## amorphous Fe61B29Co10
DFT (r2SCAN) results
remark: a learned potential made the glass
density ρ: 7.311 g/cm3
mean coordination number: 11.9
bond length (mean): 2.406 angstrom
formation energy: -0.0288 eV per atom

## melt-quenched amorphous Y₀.₄₅Si₀.₂₉Zr₀.₂₆O₁.₇₈
r2SCAN+rVV10 results
remark: a learned potential made the glass
density ρ: 4.584 g/cm3
modulus of elasticity: 107 GPa
average coordination number of the cations: 5.82
bond length (mean): 2.127 angstrom
formation energy: -3.56 eV per atom

## melt-quenched amorphous Al₀.₄₂Y₀.₃₃Hf₀.₂₅O₁.₆₃
r2SCAN+rVV10 results
remark: a learned potential made the glass
density ρ: 5.726 g/cm3
modulus of elasticity: 129 GPa
average coordination number of the cations: 5.70
bond length (mean): 2.086 angstrom
formation energy: -3.58 eV per atom

## amorphous Zn39Al23Sn21In17 oxide
r2SCAN+rVV10 results
remark: a learned potential made the glass
density ρ: 5.633 g/cm3
modulus of elasticity: 119 GPa
average coordination number of the cations: 4.90
bond length (mean): 2.005 angstrom
formation energy: -2.04 eV per atom